{"formula": "KAu(SeO4)2", "sg": "C2/m", "xc": "r²SCAN", "mean Bader basin volume V_Bader of K [Å³]": 20.6, "mean Bader basin volume V_Bader of Au [Å³]": 17.7, "mean Bader basin volume V_Bader of Se [Å³]": 8.2, "mean Bader basin volume V_Bader of O [Å³]": 15.6}
{"formula": "Eu(BH4)3", "sg": "Fm-3c", "xc": "r²SCAN", "formation energy per atom [eV atom⁻¹]": -0.2}